Computed values

According to transition-state theory on r²SCAN+rVV10, the reaction Cl* + H* → HCl(g) (recombinative desorption) at the two atoms of one dimer (Ge-Cl and Ge-H) on otherwise clean Ge (001)-2×1 surface with −1.5% in-plane lattice strain (2.48 nm² surface cell) (remark: this method missed its lab check on barriers; the products lie above the transition state) has a log10 of the rate constant of crossing the barrier in s⁻¹ (300 °C) of -0.8, a log10 of the rate constant of crossing the barrier in s⁻¹ (400 °C) of 1.2 and a log10 of the rate constant of crossing the barrier in s⁻¹ (500 °C) of 2.8.
At the DFT-PBEsol level, O_i at the fcc Rh asymmetric Σ75 (3 $\bar{4}$ 0)/(2 $\bar{1}$1 10) GB (52.2° misorientation) (rank 1 among 164 sites, lowest MLIP energy first, solute density 0.92 nm⁻²) (remark: not checked against measurements) shows a segregation energy from its most stable site in bulk Rh (negative if bound) of -2.03 eV.
At the optB88-vdW//rev-vdW-DF2 level, TiF on the Si/Ti-terminated C54 TiSi$_2$(131) surface (a < b < c setting) (remark: the same calculation in rev-vdW-DF2 missed its lab check) shows a formation energy (against Ti(s), HF(g) and H2(g)) of -2.36 eV.
According to LAK on r²SCAN geometries, an O atom (bonded to 3 In and 1 Zn; 2.70 Å from the defect) at an O vacancy holding one H (charge +1; as H on metal; the missing O was bonded to 3 In and 1 Zn; nearest metals Zn at 2.0 Å, In at 2.2 Å, In at 2.2 Å, In at 2.7 Å and Zn at 3.3 Å) in amorphous In-Zn oxide (In:Zn = 1:1) (remark: such values missed their lab check; a learned potential made the glass; the sign means little, as η is near 1) has a quadrupole coupling C_Q of ¹⁷O of 1.35 MHz.
At the CCSD(T)//ωB97X-D3(BJ) level, the CoO⁻ + H dissociation channel of electron attachment to an isolated Co(O)H molecule (remark: not checked against measurements; some of this molecule's thresholds have a large triples correction; a ground state's spin is unsure) shows a thermochemical threshold energy at 0 K of 0.93 eV.
According to DFT-r2SCAN, one H substituting for O in amorphous In-Ga-Zn oxide (In:Ga:Zn = 3:1:2) (q = -1, d(H–Zn) = 1.67 Å, d(H–In) = 1.96 Å, d$_{min}$(H···O) = 2.42 Å) (remark: a learned potential made the glass; this method's wavenumbers just missed their lab check) has a highest harmonic wavenumber of H of 1365 cm-1 and a Bader charge of H of -0.48 e.
At the HISS level, O_i in a-In-Ga-Zn-O (In:Ga:Zn = 2:3:1) (peroxide-type site, coordination in charge state 0: O_a (Ga 1.94 Å, In 2.12 Å), O_b (Ga 2.00 Å, In 2.61 Å), Fermi level: CBM, reference: ½O$_2$) (remark: a learned potential made the glass; not checked against measurements, and a related check on crystals missed; one site in one model; includes a lasting rearrangement of the glass) shows a formation energy (charge -2) of -2.68 eV.
At the HSE06-D3(BJ)//r²SCAN+rVV10 with a ωB97M-V cluster correction level, the etch step (*Ge)(*GeH)(*Si)Si(OH) + HF(g) + H2O(g) → (*GeH)(*Si)SiF(OH) + *GeH + H2O(g) (HF breaking the Si-Ge back bond, with H2O as the proton's relay) on OH/H-terminated Si$_{0.5}$Ge$_{0.5}$(100) (OH on Si and H on Ge in each dimer, alternating sides of the row) (central Si, starting bonds to O/Si/Ge/Ge = 1.66/2.36/2.39/2.47 Å, dissociation of the 2.39 Å bond, 1.22 nm² per cell) (remark: not checked against measurements; one random arrangement of the alloy) shows a co-adsorption energy of both molecules before reaction (negative if bound) of -1.12 eV, a reaction energy (from the separated reactants to the separated products) of -0.75 eV, a reaction energy (from the separated reactants to the adsorbed products, before desorption) of -1.18 eV and a desorption energy of the gaseous product of 0.43 eV.
At the ωB97X-D3(BJ) level, gaseous TeHCl (name: chlorohydridotellurium) shows a zero-point energy of 0.204 eV.
At the PBE0-D3(BJ)//ωB97X-D3(BJ) level, the gas-phase dissociative ionization e⁻ + CFClI → CFCl + I⁺ + 2 e⁻ (remark: not checked against measurements) shows a thermochemical threshold energy at 0 K of 11.89 eV.
At the optB88-vdW//rev-vdW-DF2 level, the reaction Al(CH3)2(Cp)* → Al(CH3)(Cp)* + CH3* on Al-terminated Al3Ti(110) (remark: the same calculation in rev-vdW-DF2 missed its lab check; no saddle was found on the path; a reactant or product has no intact minimum) shows an energy of the proposed path's top relative to the gas-phase reactant of -1.15 eV.
According to r²SCAN+rVV10, an R-type WS$_2$ homobilayer with AbA BcB stacking (anion sites in capitals, lowest plane first, at a biaxial strain of -2%) (remark: not checked against measurements) has a valence band maximum relative to the vacuum above (at Γ) of -5.720 eV, a share of the valence band maximum on layer 1 from the bottom of 47 %, a share of the valence band maximum on layer 2 from the bottom of 53 %, a conduction band minimum relative to the vacuum above (at 0.53 of the way from Γ to K) of -3.986 eV, a share of the conduction band minimum on layer 1 from the bottom of 58 % and a share of the conduction band minimum on layer 2 from the bottom of 42 %.
According to B2GP-PLYP-D3(BJ)//ωB97X-D3(BJ), gaseous WMe4 (name: tetramethyltungsten) (remark: not checked against measurements) has a vertical ionization energy of 6.80 eV, an adiabatic ionization energy of 6.54 eV, an adiabatic electron affinity of 0.13 eV and an anion vertical detachment energy of 0.75 eV.
At the DFT-r2SCAN level, the $\mathrm{O_{i}}$-$\mathrm{N_{i}}$ associate in 4H-SiC (4H, q = +1, Cs symmetry) shows a mean distance from N to 2 C neighbours (for the defect's N) of 1.465 Å, a bond length O-C (at the defect) of 1.451 Å and a net spin moment of 0 μB.
According to rev-vdW-DF2, Si adlayer on the mixed Ni/Si-terminated NiSi(111) surface (surface cell area 1.16 nm²) (remark: at best metastable in rev-vdW-DF2) has a work function (13.8 per nm²) of 4.37 eV, a mean Bader charge per adsorbate (13.8 per nm²) of 0.06 e, a work function (15.5 per nm²) of 4.37 eV and a mean Bader charge per adsorbate (15.5 per nm²) of 0.05 e.
At the DFT-HSE06 level, a near-interface trivalent carbon defect (C in place of a top-layer Si, bound to three C) in model 4 of the polar-face SiO$_2$/4H-SiC stack (0.9 Å into the 4H-SiC from interface 1, the Si face, (0001), of 4H-SiC against SiO2, total charge 0, reaction: C-H + H2O → C-OH + H2) (remark: one path at one site in one model; the products have a lower arrangement; not checked against measurements) shows an energy of the final state relative to the neutral passivated site alone and H2O in the gas of 3.22 eV.
At the r²SCAN on r²SCAN+rVV10 geometries level, a Cl atom (in CH3Cl2Si; bonded to Si, and to Ir of the surface) of reacted SiMeCl3 (split into CH3Cl2Si (on Ir) and Cl (on Ir)) on bare Ir(111) (coverage 0.98 per nm²) (remark: other products may be lower) shows a Bader charge of Cl (ground state) of -0.63 e, a Bader charge of Cl (with the core hole, counting its charge) of -0.06 e and an adsorbate's gain of Bader electrons with the core hole (which overstates the charge transfer) of 0.66.
At the PBEsol on r²SCAN geometries level, 1/3[$\bar{1}$2$\bar{1}$0](10$\bar{1}$0) slip in hexagonal BeO (P6$_3$mc) (glide plane in the 1.55 Å interlayer gap) (remark: not checked against measurements) shows a unstable stacking fault energy (also relaxed sideways) of 2432 mJ/m².
At the r²SCAN ΔSCF on r²SCAN+rVV10 geometries level, a C atom (in C9H27N3Sn; bonded to 3 H and C; one of 2 alike) of reacted Sn(iPr)(NMe2)3 (turned into C9H27N3Sn (with H2 from the slab, on O)) on α-cristobalite SiO$_2$(101) surface with 4.9 single silanol groups per nm² (adsorbate coverage of 0.61 per nm²) (remark: not checked against measurements; other products may be lower) shows a core-level C 1s binding-energy shift (relative to C bonded to 3 H and C in gaseous Sn(iPr)(NMe2)3) of 0.00 eV, an initial-state part of the C 1s shift (relative to C bonded to 3 H and C in gaseous Sn(iPr)(NMe2)3) of 0.73 eV and a final-state (screening) part of the C 1s shift (relative to C bonded to 3 H and C in gaseous Sn(iPr)(NMe2)3) of -0.73 eV.
At the PBE0-D3(BJ)//ωB97X-D3(BJ) level, the gas-phase reaction e + ScCl → Sc⁺ + Cl + 2e (remark: not checked against measurements; a ground state's spin is unsure) shows a thermochemical threshold energy at 0 K of 10.98 eV.
At the DFT-PBEsol level, Ru lattice sites left vacant at random in tetragonal Ru$_2$Al$_3$ (I4/mmm) (Ru-site fraction 15%, overall site fraction 6.0/100) shows a typical distance from Ru to the nearest Ru of 3.00 Å, a typical distance from Ru to the nearest Al of 2.48 Å and a typical distance from Al to the nearest Al of 2.69 Å.
At the LAK ΔSCF on r²SCAN geometries level, a W atom (bonded to 1 O at 2.27 Å, 8 W at 2.60 to 3.40 Å and 1 Al at 2.73 Å; in the electrode's outer plane) in a stack of amorphous Al$_2$O$_3$ film with W(110) top and bottom electrodes and 6.2 × 10¹⁴ cm⁻² of extra oxygen (remark: atoms' shifts narrowly missed their lab check; one small model of the interface; the stack has a lower, rebuilt form) shows a core-level W 4f7/2 binding energy (from the Fermi level, calibrated to one measured line) of 30.97 eV and a core-level W 4f binding-energy shift (relative to the mean line inside the electrode) of -0.22 eV.
At the r²SCAN+rVV10 level, rock salt AlN with Sr on 4.17% of the cation sites and Sn on 4.17% of the cation sites (stress-free, one quasi-random Al44Sr2Sn2N48 cell) (remark: not checked against measurements) shows a lattice constant a of 4.127 Å.
According to transition-state theory on PBEsol with r²SCAN+rVV10's prefactor, a single Mo adatom on W(110) under 1.5% of biaxial compression (remark: not checked against measurements) has a rate per path of hopping in the easiest direction (25 °C) of 0.063 s⁻¹, a rate per path of hopping in the easiest direction (100 °C) of 32 s⁻¹, a rate per path of hopping in the easiest direction (250 °C) of 40000 s⁻¹ and a rate per path of hopping in the easiest direction (400 °C) of 2.1e+06 s⁻¹.
At the ωB97M-V//PBE0-D3(BJ) level, the gas-phase reaction TeMeEt → TeMe + Et (remark: spin-orbit coupling is treated only roughly) shows a bond dissociation enthalpy at 298 K of 206.8 kJ/mol, a Gibbs energy of reaction at 298 K and 1 bar of 157 kJ/mol, a Gibbs energy of reaction at 500 K and 1 bar of 123 kJ/mol and a Gibbs energy of reaction at 700 K and 1 bar of 88 kJ/mol.
At the transition-state theory on optB88-vdW//r²SCAN+rVV10 level, tetrakis(dimethylamido)hafnium adsorbed on a full inhibitor layer of (dimethylamino)trimethylsilane (bound by SiMe3(NMe2) + H* → SiC3H9* + C2H7N; 3.9 per nm²) on amorphous Ta$_2$O$_5$ surface with an OH density of 4.7 nm⁻² (in-plane cell area 1.27 nm², pressure of the gas 10 Pa) (remark: not checked against measurements; one patch of a glass that a learned potential made; the slab has a lower form; with estimated vibrations) shows a log10 of the equilibrium fractional coverage by the intact molecule, ignoring reactions (250 °C) of -6.9.
According to ωB97X-D3(BJ), gaseous CoF(CO)3⁺ (quartet, cation of: tricarbonylfluorocobalt) (remark: a ground state's spin is unsure) has a Co-F distance of 1.732 Å, a Co-C distance (center to ligand) of 2.096 Å, a C-Co-C angle of 109 degrees and a C-Co-F angle of 110 degrees.
At the optB88-vdW//rev-vdW-DF2 level, CH$_3$C(CH)(O)O* dissociation into CH$_3$C(O)O* and CH* on Ru(10$\bar{1}$1) (remark: not checked against measurements) shows a reaction energy (each species adsorbed separately) of -1.43 eV.
According to B3LYP-D4/C-PCM, the second transition state in the aqueous cleavage of the Si-N bond of Si(NH2)2F-NH2 (a cluster model of silicon nitride) by HF with H3O⁺ (3 further explicit waters, etchant at 1 mol/L, its parts already together, associative path; at this point: Si-O forms) has a Si-N distance (bond to the leaving group) of 1.921 Å, a magnitude of the imaginary frequency of 106 cm-1, a Si-O distance (forming bond) of 2.576 Å and an angle between the forming bond and the bond to the leaving group of 90 degrees.
At the r²SCAN on HSE06 geometries level, a $\mathrm{v_{Ga}}$ center in monoclinic Ga$_2$O$_3$ (charge 0, spin 1/2, on the Ga site with 4 O at a mean 1.84 Å, about C1 symmetry, nucleus: Ga with 4 O at 1.83 to 1.85 Å, 3.98 Å from the atom with the most spin) (remark: this charge is never the stable one; the isotropic part lacks core polarization; in a test radical the isotropic part was over 25% off the all-electron value) shows an isotropic ⁶⁹Ga hyperfine coupling a of 4.39 MHz and an axial ⁶⁹Ga hyperfine coupling b (A∥ = a + 2b) of 1.14 MHz.
At the DFT-r2SCAN level, an O atom (bonded to 3 Ga; 2.65 Å from the defect) at an O vacancy holding one H (charge +1; as H on metal; the missing O was bonded to 2 In and 2 Ga; nearest metals In at 2.2 Å, Ga at 2.4 Å, Ga at 2.4 Å, In at 2.8 Å and Ga at 3.4 Å) in amorphous In-Ga-O with In:Ga = 1:1 (remark: such values missed their lab check; a learned potential made the glass) shows a quadrupole coupling C_Q of ¹⁷O of 4.25 MHz and a field-gradient asymmetry η of 0.60.
At the transition-state theory on r²SCAN+rVV10 level, tetrakis(dimethylamido)molybdenum adsorbed on a full inhibitor layer of acetic acid (bound by AcOH → C2H3O* + O* + ½ H2; 3.9 per nm²) on Mo (110), bare (1.54 nm² supercell) (remark: not checked against measurements; the adsorbed precursor is ionized, so this holds only at about one per cell; with estimated vibrations) shows a Arrhenius activation energy of molecular desorption (250 °C) of 1.09 eV, a log10 of the prefactor of molecular desorption in s⁻¹ (250 °C) of 18.6, a log10 of the rate constant of molecular desorption in s⁻¹ (150 °C) of 5.6, a log10 of the rate constant of molecular desorption in s⁻¹ (250 °C) of 8.1 and a log10 of the rate constant of molecular desorption in s⁻¹ (350 °C) of 9.8.